The (N_O–Ti_Hf) defect complex in monoclinic HfO2 (charge +2, spin 1/2, on the O site with 3 Hf at a mean 2.08 Å, about C1 symmetry, nucleus: Hf with 7 O at 2.06 to 2.26 Å, 3.1 Å from the atom with the most spin) was studied in DD-PBE0 on HSE06 geometries (remark: hardly checked against measurements for such a metal; the isotropic part lacks core polarization), where its Hf-177 isotropic HFCC equals 19.2 MHz and its ¹⁷⁷Hf dipolar HFC A_dip (A∥ = A_iso + 2A_dip) equals 1.75 MHz.